DFT results

With r2SCAN+rVV10, we obtain for Sr3InP3 [Pnma] a compression modulus of 46 GPa.
With r2SCAN+rVV10, we obtain for Y2PdSb2 [P6_3mc] a compression modulus of 82 GPa.
Calculations on Li4PbO4 (lithium orthoplumbate) [Cmcm] with DFT-r2SCAN yield a compression modulus of 74 GPa.
Calculations on ZnPdPt2O6 [Cmmm] with DFT-r2SCAN yield a compression modulus of 216 GPa.
Calculations on LaRuPd2Al4 [R-3m] with DFT-r2SCAN yield a compression modulus of 104 GPa.
With DFT-r2SCAN, we obtain for BaMgSn [P4/nmm] a compression modulus of 33 GPa.
Calculations on W2CrAl [Immm] with DFT-r2SCAN yield a compression modulus of 217 GPa.
Calculations on ScFe4B [P6/mmm] with DFT-r2SCAN yield a compression modulus of 162 GPa.
Calculations on Sr3InAs3 [Pnma] with r2SCAN+rVV10 yield a compression modulus of 42 GPa.
With DFT-r2SCAN, we obtain for Fe3Pt4Cu [P4/mmm] a compression modulus of 216 GPa.
With DFT-r2SCAN, we obtain for ScMnCuSi2 [I-4m2] a compression modulus of 113 GPa.
Calculations on ZrMnRuRh [F-43m] with DFT-r2SCAN yield a compression modulus of 183 GPa.
Calculations on PdAlCrO6 [P4_2nm] with DFT-r2SCAN yield a compression modulus of 240 GPa.
With DFT-r2SCAN, we obtain for Ni8As2P [C2/m] a compression modulus of 193 GPa.
Calculations on Sc4NiPd2Ag [R-3m] with DFT-r2SCAN yield a compression modulus of 110 GPa.
Calculations on Ca2BiVO6 [Cmc2_1] with DFT-r2SCAN yield a compression modulus of 69 GPa.